Simulation summary

At the r²SCAN level, an O atom (bonded to 2 Ga and 1 Zn; 3.46 Å from the defect) at an O vacancy holding two H (charge +2; as one H on metal and a hydroxyl; the missing O was bonded to 3 Ga; nearest metals Ga at 1.9 Å, Ga at 2.0 Å, Ga at 2.1 Å, Zn at 3.0 Å and Ga at 3.1 Å) in amorphous Ga-Zn-O with Ga:Zn = 5:1 (remark: not checked against measurements; a learned potential made the glass; without the cell's charged background, about 0.2 eV higher per unit of positive charge; with the core hole its sign may differ) shows an initial-state O 1s binding-energy shift (relative to its element's mean in the defect-free film) of 0.10 eV and an initial-state O 1s binding-energy shift (relative to the same atom without the defect) of -0.08 eV. At the r²SCAN level, an O atom (bonded to 2 Ga and 1 Zn; 3.23 Å from the defect) at an O vacancy (charge +2; the missing O was bonded to 2 Ga and 2 Zn; nearest metals Ga at 2.0 Å, Zn at 2.4 Å, Ga at 2.8 Å, Zn at 2.9 Å and Zn at 3.3 Å) in amorphous In-Ga-Zn-O (In:Ga:Zn = 1:4:1) (remark: not checked against measurements; a learned potential made the glass; without the cell's charged background, about 0.2 eV higher per unit of positive charge; with the core hole its sign may differ) shows an initial-state O 1s binding-energy shift (relative to its element's mean in the defect-free film) of -0.20 eV and an initial-state O 1s binding-energy shift (relative to the same atom without the defect) of -0.21 eV. At the r²SCAN level, an O atom (bonded to 2 In and 2 Ga; 2.94 Å from the defect) at interstitial H (charge -1; as a hydroxyl; nearest metals Ga at 2.3 Å, Ga at 2.7 Å, Ga at 2.7 Å, Ga at 2.7 Å and In at 2.8 Å) in amorphous In-Ga oxide (In:Ga = 1:5) (remark: not checked against measurements; a learned potential made the glass; metals trap two of the electrons, and in HSE06 such forms are almost never as stable as charge +1; includes a lasting rearrangement of the glass; without the cell's charged background, about 0.2 eV higher per unit of positive charge; with the core hole its sign may differ) shows an initial-state O 1s binding-energy shift (relative to its element's mean in the defect-free film) of 0.14 eV and an initial-state O 1s binding-energy shift (relative to the same atom without the defect) of -0.16 eV. According to r²SCAN, an O atom (bonded to 1 Ga and 2 Zn; 2.79 Å from the defect) at an O vacancy (charge 0; the missing O was bonded to 1 Ga and 2 Zn; nearest metals Zn at 1.4 Å, Ga at 1.7 Å, Zn at 1.9 Å, Ga at 3.1 Å and Ga at 3.4 Å) in amorphous Ga-Zn oxide (Ga:Zn = 1:1) (remark: not checked against measurements; a learned potential made the glass; with the core hole its sign may differ) has an initial-state O 1s binding-energy shift (relative to its element's mean in the defect-free film) of -0.41 eV and an initial-state O 1s binding-energy shift (relative to the same atom without the defect) of 0.04 eV. According to r²SCAN, an O atom (bonded to 3 In and 1 Ga; 2.53 Å from the defect) at an O vacancy holding one H (charge +1; as H on metal; the missing O was bonded to 4 In; nearest metals In at 2.0 Å, In at 2.3 Å, In at 2.4 Å, In at 2.5 Å and In at 3.3 Å) in amorphous In-Ga oxide (In:Ga = 2:1) (remark: not checked against measurements; a learned potential made the glass; includes a lasting rearrangement of the glass; without the cell's charged background, about 0.2 eV higher per unit of positive charge; with the core hole its sign may differ) has an initial-state O 1s binding-energy shift (relative to its element's mean in the defect-free film) of 0.56 eV and an initial-state O 1s binding-energy shift (relative to the same atom without the defect) of 0.18 eV. According to r²SCAN, an O atom (bonded to 3 In and 1 Ga; 2.70 Å from the defect) at an O vacancy holding one H (charge -1; as H on metal; the missing O was bonded to 3 In and 1 Ga; nearest metals Ga at 1.8 Å, In at 2.2 Å, In at 2.4 Å, In at 2.7 Å and Ga at 2.8 Å) in amorphous In-Ga oxide (In:Ga = 1:2) (remark: not checked against measurements; a learned potential made the glass; metals trap two of the electrons, and in HSE06 such forms are almost never as stable as charge +1; includes a lasting rearrangement of the glass; without the cell's charged background, about 0.2 eV higher per unit of positive charge; with the core hole its sign may differ) has an initial-state O 1s binding-energy shift (relative to its element's mean in the defect-free film) of -0.03 eV and an initial-state O 1s binding-energy shift (relative to the same atom without the defect) of 0.25 eV. At the r²SCAN level, an O atom (bonded to 1 In and 2 Zn; to 1 In and 3 Zn without the defect; 1.68 Å from the defect) at interstitial H (charge -1; as a hydroxyl; nearest metals Zn at 2.2 Å, Zn at 2.4 Å, Zn at 2.5 Å, In at 2.7 Å and In at 2.7 Å) in amorphous In-Zn-O with In:Zn = 1:2 (remark: not checked against measurements; a learned potential made the glass; metals trap two of the electrons, and in HSE06 such forms are almost never as stable as charge +1; includes a lasting rearrangement of the glass; without the cell's charged background, about 0.2 eV higher per unit of positive charge; with the core hole its sign may differ) shows an initial-state O 1s binding-energy shift (relative to its element's mean in the defect-free film) of 0.03 eV and an initial-state O 1s binding-energy shift (relative to the same atom without the defect) of -0.05 eV. At the r²SCAN level, an O atom (neighbours Zn at 1.98 Å (which has 4 O), In at 2.09 Å (4 O), In at 2.18 Å (6 O), In at 2.23 Å (6 O); 3.18 Å from the defect) at an O vacancy holding one H (charge +1; as H on metal; the missing O was bonded to 3 In and 1 Zn; nearest metals In at 2.1 Å, Zn at 2.4 Å, In at 2.6 Å, In at 2.7 Å and In at 3.0 Å) in amorphous In-Zn-O with In:Zn = 2:1 (remark: not checked against measurements; a learned potential made the glass; includes a lasting rearrangement of the glass; without the cell's charged background, about 0.2 eV higher per unit of positive charge; with the core hole its sign may differ) shows an initial-state O 1s binding-energy shift (relative to its element's mean in the defect-free film) of 0.47 eV and an initial-state O 1s binding-energy shift (relative to the same atom without the defect) of 0.99 eV. At the r²SCAN level, an O atom (bonded to 2 Ga; to 3 Ga without the defect; 2.19 Å from the defect) at interstitial H (charge -1; as a hydroxyl; nearest metals Ga at 2.4 Å, Ga at 2.6 Å, Ga at 2.9 Å, Zn at 3.0 Å and Ga at 3.1 Å) in amorphous Ga-Zn-O with Ga:Zn = 2:1 (remark: not checked against measurements; a learned potential made the glass; metals trap two of the electrons; without the cell's charged background, about 0.2 eV higher per unit of positive charge; with the core hole its sign may differ) shows an initial-state O 1s binding-energy shift (relative to its element's mean in the defect-free film) of -0.62 eV and an initial-state O 1s binding-energy shift (relative to the same atom without the defect) of -1.44 eV. At the r²SCAN level, an O atom (bonded to 4 In; 4.00 Å from the defect) at interstitial H (charge -1; as a hydroxyl; nearest metals In at 2.5 Å, In at 2.7 Å, In at 2.9 Å, In at 2.9 Å and In at 3.1 Å) in amorphous In2O3 (remark: not checked against measurements; a learned potential made the glass; the structure isn't a minimum in HSE06; it may ionize in a larger cell; metals trap two of the electrons, and in HSE06 such forms are almost never as stable as charge +1; without the cell's charged background, about 0.2 eV higher per unit of positive charge; with the core hole its sign may differ) shows an initial-state O 1s binding-energy shift (relative to its element's mean in the defect-free film) of 0.31 eV and an initial-state O 1s binding-energy shift (relative to the same atom without the defect) of 0.08 eV. According to r²SCAN, an O atom (bonded to 3 In and 1 Zn; 2.78 Å from the defect) at an O vacancy holding one H (charge +1; as H on metal; the missing O was bonded to 3 In; nearest metals In at 2.0 Å, In at 2.3 Å, In at 2.3 Å, Zn at 3.0 Å and In at 3.4 Å) in amorphous In-Zn-O with In:Zn = 5:1 (remark: not checked against measurements; a learned potential made the glass; without the cell's charged background, about 0.2 eV higher per unit of positive charge; with the core hole its sign may differ) has an initial-state O 1s binding-energy shift (relative to its element's mean in the defect-free film) of 0.02 eV and an initial-state O 1s binding-energy shift (relative to the same atom without the defect) of 0.23 eV. At the r²SCAN level, an O atom (bonded to 4 Zn; 2.70 Å from the defect) at an O vacancy holding one H (charge -1; as H on metal; the missing O was bonded to 1 Ga and 2 Zn; nearest metals Ga at 1.5 Å, Zn at 1.5 Å, Zn at 1.9 Å, Zn at 3.1 Å and Zn at 3.2 Å) in amorphous Ga-Zn-O with Ga:Zn = 1:5 (remark: not checked against measurements; a learned potential made the glass; it may ionize in a larger cell; metals trap two of the electrons, and in HSE06 such forms are almost never as stable as charge +1; without the cell's charged background, about 0.2 eV higher per unit of positive charge; with the core hole its sign may differ) shows an initial-state O 1s binding-energy shift (relative to its element's mean in the defect-free film) of -0.25 eV and an initial-state O 1s binding-energy shift (relative to the same atom without the defect) of -0.20 eV. According to r²SCAN, an O atom (neighbours Ga at 1.83 Å (which has 4 O), Ga at 1.86 Å (4 O), Zn at 1.99 Å (4 O)) in amorphous In-Ga-Zn oxide (In:Ga:Zn = 1:3:2) (defect-free, quenched sample 8) (remark: not checked against measurements; a learned potential made the glass) has an initial-state O 1s binding-energy shift (relative to its element's mean in the defect-free film) of 0.07 eV. At the r²SCAN level, an O atom (bonded to 2 In and 1 Zn; to 2 In and 2 Zn without the defect; 3.75 Å from the defect) at interstitial H (charge -1; as a hydroxyl; nearest metals Zn at 2.1 Å, Zn at 2.3 Å, Zn at 2.4 Å, In at 2.5 Å and In at 2.7 Å) in amorphous In-Ga-Zn-O (In:Ga:Zn = 2:1:3) (remark: not checked against measurements; a learned potential made the glass; the structure isn't a minimum in HSE06; metals trap two of the electrons, and in HSE06 such forms are almost never as stable as charge +1; includes a lasting rearrangement of the glass; without the cell's charged background, about 0.2 eV higher per unit of positive charge; with the core hole its sign may differ) shows an initial-state O 1s binding-energy shift (relative to its element's mean in the defect-free film) of -0.39 eV and an initial-state O 1s binding-energy shift (relative to the same atom without the defect) of -0.23 eV. According to r²SCAN, an O atom (bonded to 1 In, 1 Ga and 1 Zn; 2.66 Å from the defect) at an O vacancy holding one H (charge -1; as H on metal; the missing O was bonded to 1 In and 2 Ga; nearest metals Ga at 1.9 Å, In at 2.0 Å, Ga at 2.5 Å, Zn at 2.7 Å and In at 3.1 Å) in amorphous In-Ga-Zn-O (In:Ga:Zn = 1:2:1) (remark: not checked against measurements; a learned potential made the glass; metals trap two of the electrons, and in HSE06 such forms are almost never as stable as charge +1; includes a lasting rearrangement of the glass; without the cell's charged background, about 0.2 eV higher per unit of positive charge; with the core hole its sign may differ) has an initial-state O 1s binding-energy shift (relative to its element's mean in the defect-free film) of 0.17 eV and an initial-state O 1s binding-energy shift (relative to the same atom without the defect) of 0.07 eV. According to r²SCAN, an O atom (bonded to 3 Ga; 2.84 Å from the defect) at interstitial H (charge -1; as a hydroxyl; nearest metals Ga at 2.4 Å, Ga at 2.5 Å, Ga at 2.7 Å, Ga at 2.9 Å and Ga at 3.2 Å) in amorphous Ga2O3 (remark: not checked against measurements; a learned potential made the glass; metals trap two of the electrons; includes a lasting rearrangement of the glass; without the cell's charged background, about 0.2 eV higher per unit of positive charge; with the core hole its sign may differ) has an initial-state O 1s binding-energy shift (relative to its element's mean in the defect-free film) of 0.20 eV and an initial-state O 1s binding-energy shift (relative to the same atom without the defect) of 0.05 eV. At the r²SCAN level, an O atom (bonded to 2 In and 2 Zn; 3.67 Å from the defect) at interstitial H (charge -1; as H on metal; nearest metals Zn at 1.6 Å, Zn at 1.7 Å, In at 3.3 Å, Zn at 3.5 Å and In at 3.6 Å) in amorphous In-Zn-O with In:Zn = 1:1 (remark: not checked against measurements; a learned potential made the glass; usually not the lowest form at this charge; without the cell's charged background, about 0.2 eV higher per unit of positive charge; with the core hole its sign may differ) shows an initial-state O 1s binding-energy shift (relative to its element's mean in the defect-free film) of 0.28 eV and an initial-state O 1s binding-energy shift (relative to the same atom without the defect) of -0.12 eV. At the r²SCAN level, an O atom (bonded to 1 In, 1 Ga and 1 Zn; 3.07 Å from the defect) at an O vacancy (charge 0; the missing O was bonded to 1 In and 2 Zn; nearest metals Zn at 1.6 Å, Zn at 1.6 Å, In at 2.1 Å, Zn at 2.8 Å and In at 3.0 Å) in amorphous In-Ga-Zn-O (In:Ga:Zn = 1:1:2) (remark: not checked against measurements; a learned potential made the glass; with the core hole its sign may differ) shows an initial-state O 1s binding-energy shift (relative to its element's mean in the defect-free film) of -0.26 eV and an initial-state O 1s binding-energy shift (relative to the same atom without the defect) of -0.11 eV. At the r²SCAN level, an O atom (bonded to 2 In and 1 Ga; to 2 In and 2 Ga without the defect; 3.62 Å from the defect) at interstitial H (charge -1; as a hydroxyl; nearest metals Ga at 2.3 Å, In at 2.3 Å, In at 2.6 Å, In at 2.9 Å and Ga at 2.9 Å) in amorphous In-Ga-Zn-O (In:Ga:Zn = 3:2:1) (remark: not checked against measurements; a learned potential made the glass; it may ionize in a larger cell; metals trap two of the electrons, and in HSE06 such forms are almost never as stable as charge +1; without the cell's charged background, about 0.2 eV higher per unit of positive charge; with the core hole its sign may differ) shows an initial-state O 1s binding-energy shift (relative to its element's mean in the defect-free film) of 0.12 eV and an initial-state O 1s binding-energy shift (relative to the same atom without the defect) of 0.00 eV. At the r²SCAN level, an O atom (bonded to 2 In and 2 Zn; 3.15 Å from the defect) at an O vacancy with one H 3.0 Å away (charge -1; as H on metal; the missing O was bonded to 1 In and 2 Zn; the metals nearest to the vacant site are In at 1.5 Å, Zn at 1.7 Å, Zn at 2.6 Å, Ga at 3.1 Å and Zn at 3.1 Å) in amorphous In-Ga-Zn-O (In:Ga:Zn = 1:1:4) (remark: not checked against measurements; a learned potential made the glass; metals trap two of the electrons, and in HSE06 such forms are almost never as stable as charge +1; without the cell's charged background, about 0.2 eV higher per unit of positive charge; with the core hole its sign may differ) shows an initial-state O 1s binding-energy shift (relative to its element's mean in the defect-free film) of 0.03 eV and an initial-state O 1s binding-energy shift (relative to the same atom without the defect) of -0.22 eV. According to r²SCAN, an O atom (bonded to 1 Ga and 3 Zn; 3.68 Å from the defect) at interstitial H (charge -1; as H on metal; nearest metals Zn at 1.7 Å, Ga at 1.8 Å, Ga at 2.7 Å, Zn at 2.8 Å and Zn at 3.0 Å) in amorphous Ga-Zn-O with Ga:Zn = 1:2 (remark: not checked against measurements; a learned potential made the glass; usually not the lowest form at this charge; includes a lasting rearrangement of the glass; without the cell's charged background, about 0.2 eV higher per unit of positive charge; with the core hole its sign may differ) has an initial-state O 1s binding-energy shift (relative to its element's mean in the defect-free film) of -0.03 eV and an initial-state O 1s binding-energy shift (relative to the same atom without the defect) of -0.17 eV. According to r²SCAN, an O atom (bonded to 2 In and 1 Ga; 3.36 Å from the defect) at interstitial H (charge +1; as a hydroxyl; nearest metals Zn at 2.4 Å, Ga at 2.5 Å, In at 2.6 Å, In at 2.8 Å and In at 2.9 Å) in amorphous In-Ga-Zn-O (In:Ga:Zn = 4:1:1) (remark: not checked against measurements; a learned potential made the glass; without the cell's charged background, about 0.2 eV higher per unit of positive charge; with the core hole its sign may differ) has an initial-state O 1s binding-energy shift (relative to its element's mean in the defect-free film) of 0.19 eV and an initial-state O 1s binding-energy shift (relative to the same atom without the defect) of -0.04 eV. According to r²SCAN, an O atom (bonded to 2 In and 1 Ga; 2.77 Å from the defect) at an O vacancy holding two H (charge +2; as one H on metal and a hydroxyl; the missing O was bonded to 2 In and 1 Ga; nearest metals Ga at 1.8 Å, In at 2.0 Å, In at 2.3 Å, In at 3.2 Å and In at 3.5 Å) in amorphous In-Ga-Zn-O (In:Ga:Zn = 10:1:1) (remark: not checked against measurements; a learned potential made the glass; without the cell's charged background, about 0.2 eV higher per unit of positive charge; with the core hole its sign may differ) has an initial-state O 1s binding-energy shift (relative to its element's mean in the defect-free film) of 0.26 eV and an initial-state O 1s binding-energy shift (relative to the same atom without the defect) of 0.21 eV. According to r²SCAN, an O atom (bonded to 2 In and 2 Ga; to 2 In and 1 Ga without the defect; 3.20 Å from the defect) at two interstitial H from a split H2 (charge 0; as one H on metal and a hydroxyl; the metals nearest to either H are In at 1.7 Å, Zn at 2.4 Å, Zn at 2.4 Å, In at 2.8 Å and Zn at 3.4 Å) in amorphous InGaZnO₄ with a low mass density of 4.75 g cm⁻³ (remark: not checked against measurements; a learned potential made the glass; the structure isn't a minimum in HSE06; with the core hole its sign may differ) has an initial-state O 1s binding-energy shift (relative to its element's mean in the defect-free film) of 0.19 eV and an initial-state O 1s binding-energy shift (relative to the same atom without the defect) of 0.16 eV.